formula & functional & remark & activation barrier from the adsorbed reactant [eV] & energy of the transition state relative to the gas-phase reactant [eV] \\
\hline
Al(CH₃)₂Cl* → Al(CH₃)₂* + Cl* on θ-CuAl₂(101) (Al/Cu-terminated) & rev-vdW-DF2 & this method missed its lab check; the top lies below the separated reactants or products & 0.06 & -1.19 \\